DFT results

Mg$_4$As$_2$N (space group No. 139) by PET-OMat-S (machine-learned potential) => ΔE$_f$ -0.6 eV atom⁻¹
CoNiSi (space group No. 194) by revTPSS (remark: doubtful: it includes the strain energy of another functional's geometry) => ΔE$_f$ -0.5 eV atom⁻¹
W$_2$MoTe$_6$ (space group No. 12) by r2SCAN+rVV10 => ΔE$_f$ -0.1 eV atom⁻¹
Ca4Zn2As2BiSb (space group Cm) by PBEsol => ΔE$_f$ -0.8 eV atom⁻¹
Sn$_4$Hg$_3$PbSe$_2$Te$_6$ (space group No. 6) by r²SCAN (remark: doubtful: it includes the strain energy of another functional's geometry) => ΔE$_f$ -0.2 eV atom⁻¹
RePt3 (space group P63/mmc) by LDA (remark: doubtful: it includes the strain energy of another functional's geometry) => ΔE$_f$ 0.0 eV atom⁻¹
HfTi2SiO8 (space group Pmmn) by MACE-MPA-0 (machine-learned potential) => ΔE$_f$ -3.1 eV atom⁻¹
Sr$_3$MgO$_4$ (space group No. 221) by HSE06 => ΔE$_f$ -2.6 eV atom⁻¹
Ti$_4$Se$_6$TeS (space group No. 1) by rev-vdW-DF2 (remark: doubtful: it includes the strain energy of another functional's geometry) => ΔE$_f$ -1.1 eV atom⁻¹
CrPd$_2$Zn$_6$ (space group No. 12) by r²SCAN (remark: doubtful: it includes the strain energy of another functional's geometry) => ΔE$_f$ -0.2 eV atom⁻¹
Hg$_2$Be$_3$Se$_5$ (space group No. 160) by HSE06 (remark: doubtful: it includes the strain energy of another functional's geometry) => ΔE$_f$ -0.6 eV atom⁻¹
ordered Cd$_{0.25}$Mg$_{0.75}$O (space group No. 166) by PBEsol => ΔE$_f$ -2.3 eV atom⁻¹
Ni$_9$SbSn$_2$ (space group No. 123) by MACE-MPA-0 (machine-learned potential) => ΔE$_f$ -0.2 eV atom⁻¹
CoAgAu$_5$ (space group No. 160) by r²SCAN => ΔE$_f$ 0.1 eV atom⁻¹
BaPbTi$_2$O$_6$ (space group No. 25) by SevenNet-l3i5 (machine-learned potential) (remark: doubtful: it relaxed to a cell whose proportions differ from the given one's by over 8%) => ΔE$_f$ -2.7 eV atom⁻¹
NbZn$_2$Co (space group No. 123) by RPA@r2SCAN (remark: doubtful: it includes the strain energy of another functional's geometry) => ΔE$_f$ 0.0 eV atom⁻¹
Ge$_4$S$_2$SeTe (space group No. 123) by r²SCAN => ΔE$_f$ 0.0 eV atom⁻¹
VNi$_2$Ga (space group No. 11) by SevenNet-l3i5 (machine-learned potential) => ΔE$_f$ -0.2 eV atom⁻¹
Na$_2$TaNbO$_6$ (space group No. 146) by MACE-MPA-0 (machine-learned potential) => ΔE$_f$ -2.7 eV atom⁻¹
C$_{24}$H$_{14}$N$_2$O$_2$Te$_2$ (space group No. 14) by rVV10 => ΔE$_f$ -0.1 eV atom⁻¹
Y$_2$IrNi$_3$ (space group No. 166) by HSE06 => ΔE$_f$ -0.5 eV atom⁻¹
SrSnS$_3$ (space group No. 63) by HSE06 => ΔE$_f$ -1.1 eV atom⁻¹
CsBiCl$_6$ (space group No. 166) by r²SCAN => ΔE$_f$ -1.1 eV atom⁻¹
BaIrSn (space group No. 129) by HSE06 => ΔE$_f$ -0.5 eV atom⁻¹
La$_3$B$_2$C$_2$O$_2$ (space group No. 12) by MACE-MPA-0 (machine-learned potential) => ΔE$_f$ -1.5 eV atom⁻¹
Ag2ZnAsSeS3 (space group Cc) by PET-OMAD-S (machine-learned potential) => ΔE$_f$ -0.2 eV atom⁻¹
ZrV$_2$C (space group No. 63) by r²SCAN => ΔE$_f$ -0.4 eV atom⁻¹
HfW$_3$C$_2$N$_2$ (space group No. 12) by PET-OMat-S (machine-learned potential) => ΔE$_f$ -0.4 eV atom⁻¹
Sc$_4$PAsBi$_2$ (space group No. 74), C2/m ordering, 62% unlike pairs by MS0 (remark: doubtful: it includes the strain energy of another functional's geometry) => ΔE$_f$ -1.1 eV atom⁻¹
GeCl3F3Si (space group C2/m) by rVV10 => ΔE$_f$ -1.8 eV atom⁻¹
TiNi4Au (space group F-43m) by r²SCAN => ΔE$_f$ -0.3 eV atom⁻¹
NaNiTl$_2$F$_6$ (space group No. 139) by SOGGA => ΔE$_f$ -1.9 eV atom⁻¹